Formula; System; Theory; Remark; Thermochemical threshold Eth(0 K) [eV]
gas-phase EI fragmentation NiOBr + e⁻ → [NiBr]⁺ + O + 2e⁻; -; CCSD(T)//ωB97X-D3(BJ); "not checked against measurements; a ground state's spin is unsure"; 12.52
the gas-phase dissociative electron attachment e⁻ + W(CO)4(NCMe) → W(CO)4⁻ + MeCN; NCMe: acetonitrile; PBE0-D3(BJ)//ωB97X-D3(BJ); not checked against measurements; -0.37
gas-phase dissociative ionization e⁻ + NiH(acac) → Ni(acac)⁺ + H + 2 e⁻; acac: acetylacetonato; r2SCAN-D4//ωB97X-D3(BJ); not checked against measurements; 9.63
the gas-phase dissociative electron attachment e⁻ + ZrF4(PH3) → ZrF3(PH3) + F⁻; -; ωB97M-V//ωB97X-D3(BJ); not checked against measurements; 3.38
gas-phase dissociative electron attachment e⁻ + TeMeCl → TeMe⁻ + Cl; -; CCSD(T)//ωB97X-D3(BJ); not checked against measurements; 0.92
the gas-phase dissociative ionization e⁻ + CF3CH2CF3 → CF3CHCF3⁺ (rearranged) + H + 2 e⁻; parent molecule: 1,1,1,3,3,3-hexafluoropropane; ωB97M-V//ωB97X-D3(BJ); -; 13.74
dissociative electron attachment to gas-phase NbBr4 yielding NbBr3⁻ + Br; -; PBE0-D3(BJ)//ωB97X-D3(BJ); not checked against measurements; 1.23
the gas-phase dissociative ionization e⁻ + TMCTS → C3H13O4Si4 (SMILES C[SiH]1O[SiH]O[SiH](C)O[SiH](C)O1) + CH3⁺ + 2 e⁻; parent molecule: 2,4,6,8-tetramethylcyclotetrasiloxane; PBE0-D3(BJ)//ωB97X-D3(BJ); not checked against measurements; 13.90
gas-phase dissociative ionization e⁻ + Ga(CH2tBu)Cl2 → GaCl2⁺ + CH2tBu + 2 e⁻; -; B2GP-PLYP-D3(BJ)//ωB97X-D3(BJ); not checked against measurements; 11.27
gas-phase dissociative electron attachment e⁻ + WCp(CO)(NO) → WCp(CO) + NO⁻; -; B2GP-PLYP-D3(BJ)//ωB97X-D3(BJ); "not checked against measurements; the double hybrid and the other functionals disagree; a ground state's spin is unsure"; 4.64
the gas-phase dissociative ionization e⁻ + AsF4 → AsF3⁺ + F + 2 e⁻; -; B2GP-PLYP-D3(BJ)//ωB97X-D3(BJ); not checked against measurements; 13.72
gas-phase dissociative ionization e⁻ + Si(NMe2)3(OMe) → Si(NMe2)2(OMe)⁺ + NMe2 + 2 e⁻; -; B2GP-PLYP-D3(BJ)//ωB97X-D3(BJ); not checked against measurements; 9.47
the gas-phase dissociative electron attachment e⁻ + GaH2(NMe3) → GaH2⁻ + NMe3; -; ωB97M-V//ωB97X-D3(BJ); not checked against measurements; -0.29
gas-phase dissociative electron attachment e⁻ + GaH2(SMe) → GaH(SMe)⁻ + H; -; PBE0-D3(BJ)//ωB97X-D3(BJ); not checked against measurements; 1.57
gas-phase dissociative electron attachment e⁻ + C5Me5 → C9H12⁻ (SMILES CC1=C(C)C(C)=C(C)[C]1) + CH3; parent molecule: pentamethylcyclopentadienyl radical; ωB97M-V//ωB97X-D3(BJ); not checked against measurements; 3.22
ion-pair production in the gas phase (e + [AlBr3]2 → AlBr3⁺ + AlBr3⁻ + e); -; CCSD(T)//ωB97X-D3(BJ); not checked against measurements; 10.20
the gas-phase dissociative electron attachment e⁻ + PH2Cl → PH2 + Cl⁻; -; ωB97M-V//ωB97X-D3(BJ); not checked against measurements; -0.20
ionizing electron–ZnCl(NSi2H6) collision in the gas phase that yields the ZnCl cation, a neutral NSi2H6 fragment and 2 free electrons; -; ωB97M-V//ωB97X-D3(BJ); not checked against measurements; 12.73
gas-phase dissociative electron attachment e⁻ + AlMe(CF3) → Al(CF3) + CH3⁻; -; B2GP-PLYP-D3(BJ)//ωB97X-D3(BJ); not checked against measurements; 1.86
dissociative electron attachment to gas-phase SiH2(OSiH3) yielding SiH(OSiH3)⁻ + H; -; ωB97M-V//ωB97X-D3(BJ); not checked against measurements; 1.69
gas-phase dissociative ionization e⁻ + dmbd → CH3C(CH2)C(CH)CH3⁺ (rearranged) + H + 2 e⁻; parent molecule: 2,3-dimethyl-1,3-butadiene; B2GP-PLYP-D3(BJ)//ωB97X-D3(BJ); this method's mean absolute error is over its lab check's limit; 10.86
dissociative electron attachment to gas-phase TiH2F2 yielding TiHF2⁻ + H; -; PBE0-D3(BJ)//ωB97X-D3(BJ); not checked against measurements; 1.12
the gas-phase dissociative ionization e⁻ + Zr(MeCp)2Me(OMe) → Zr(MeCp)2Me⁺ + OCH3 + 2 e⁻; -; B2GP-PLYP-D3(BJ)//ωB97X-D3(BJ); not checked against measurements; 9.98
gas-phase ion-pair formation e⁻ + AlMe2(O2CH) → AlMe2⁺ + O2CH⁻ + e⁻; -; B2GP-PLYP-D3(BJ)//ωB97X-D3(BJ); not checked against measurements; 8.63